Computed values

[rSCAN] InSc5N6 [#12]: calculated band gap = 0.8 eV
[r²SCAN+D3(BJ)] W3MoSe3S3Te2 [Pm]: electron effective mass = 0.68 mₑ
[DFT-PBEsol] Sn2CuCoNb2(11-20) [#156], 6.5 Å thick layer: electron work function = 4.5 eV
[DFT-PBEsol] MoHfN2(11-20) [#187], 4.5 Å thick layer: electron work function = 3.7 eV